DFT results

| Formula | Space group | System | Functional | Remark | Result |
|---|---|---|---|---|---|
| TiAl7 | C2/m | Ta substituting for Ti, 1 in 9 | r2SCAN | doubtful | density of states within about 0.4 eV of the Fermi level 0.457 states/eV per atom |
| ZnIn$_{2}$ | Fm$\bar{3}$m, #225 | substitutional Cd impurity at the In site, 1 in 16 | r2SCAN | doubtful | density of states within about 0.4 eV of the Fermi level 0.327 states/eV per atom |
| V$_{3}$Se$_{4}$ | C2/m, #12 | - | MS-PBEl | - | density of states within about 0.4 eV of the Fermi level 0.658 states/eV per atom; spin polarisation near the Fermi level 15.25 %; largest spin moment on one atom 1.931 μB |
| L12 VCo$_{3}$ | - | substitutional Fe impurity at the vanadium site, 1 in 8 | r2SCAN+rVV10 | doubtful | density of states within about 0.4 eV of the Fermi level 0.749 states/eV per atom; spin polarisation near the Fermi level -81.76 %; net spin moment of the cell 21.17 μB; largest spin moment on one atom 3.052 μB |
| Co5Ni2Ge4 | P3m1 | - | AM05 | - | density of states within about 0.4 eV of the Fermi level 0.941 states/eV per atom; spin polarisation near the Fermi level -29.77 %; largest spin moment on one atom 1.349 μB |
| Nb$_{3}$Si$_{5}$C$_{8}$ | P3m1, #156 | - | LDA | - | density of states within about 0.4 eV of the Fermi level 0.354 states/eV per atom |
| CaZn2 | P63/mmc | Ga substituting for Zn (6-fold site), 1 in 24 | GAM | - | density of states within about 0.4 eV of the Fermi level 0.496 states/eV per atom |
| RuPt$_{14}$Pd | P4/mmm, #123 | - | GAM | - | density of states within about 0.4 eV of the Fermi level 1.565 states/eV per atom |
| Pu2Ni2In | P4/mbm | neutral Ni-on-Pu antisite, 30-atom cell | PBEsol | not the ground state | density of states within about 0.4 eV of the Fermi level 2.563 states/eV per atom; spin polarisation near the Fermi level 75.84 %; net spin moment of the cell 56.23 μB; largest spin moment on one atom 4.607 μB |
| La$_{3}$AlO | Pm$\bar{3}$m, #221 | substitutional S impurity at the O site, 1 in 8 | PBEsol | - | density of states within about 0.4 eV of the Fermi level 0.704 states/eV per atom |
| Rh$_{7}$Pt$_{5}$ | C2/m, #12 | substitutional Au impurity at the Pt site (next to 3 Pt and 9 Rh), 6.67% Au | LDA | - | density of states within about 0.4 eV of the Fermi level 1.587 states/eV per atom |
| Y$_{3}$IrAl$_{3}$SnGe | P3, #143 | neutral Ir antisite on the Al site, 27-atom cell | PBEsol | - | density of states within about 0.4 eV of the Fermi level 0.371 states/eV per atom |
| YbPdPb | P$\bar{6}$2m, #189 | substitutional Y impurity at the Yb site, 1 in 9 | PBEsol | doubtful: the average over energy may be far from the value at the Fermi level itself, and can even change the other way | density of states within about 0.4 eV of the Fermi level 3.970 states/eV per atom |
| SrCaPd$_{4}$In$_{2}$ | P$\bar{6}$m2, #187 | - | HISS | - | density of states within about 0.4 eV of the Fermi level 0.386 states/eV per atom |
| ZrTiNbSb | I4/mmm, #139 | - | HSE06 | - | density of states within about 0.4 eV of the Fermi level 0.528 states/eV per atom; shear modulus (Hill average) 71.11 GPa; Young's modulus (Hill average) 181.5 GPa; Poisson's ratio (Hill average) 0.276; longitudinal speed of sound in a polycrystal 5.512 km/s; transverse speed of sound in a polycrystal 3.066 km/s |
| Fe$_{7}$Co | Pmmm, #47 | - | vdW-DF2 | - | density of states within about 0.4 eV of the Fermi level 0.940 states/eV per atom; spin polarisation near the Fermi level 17.43 %; largest spin moment on one atom 2.506 μB |